Computed values

Formula, Space group, Case, Method, Mean distance to the closest neighbouring atom [Å], Distance between the top and bottom atomic planes of the slab [Å], Minimum nearest-neighbour distance [Å]
Ga-Al compound GaAl, R-3m, "(10-10) surface, 5.0 Å slab", DFT-PBE, 2.648, 3.067, 2.587